DFT results

MnCo (space group P4/mmm), -2% biaxial strain in the (110) plane by GGA-PBEsol → perpendicular strain ε_⊥ along the (110) normal 1.998 %
HfZrTiSiO8 (space group I-4m2), +1% biaxial strain in the (110) plane by GGA-PBE → perpendicular strain ε_⊥ along the (110) normal -1.172 %
tetragonal Al₂CuNi (space group P4/mmm), (110) plane strained biaxially by -1.5% by GGA-PBE → perpendicular strain ε_⊥ along the (110) normal 1.044 %
α-molybdenum disilicide, (110) plane strained biaxially by +1.5% by GGA-PBE → perpendicular strain ε_⊥ along the (110) normal -0.512 %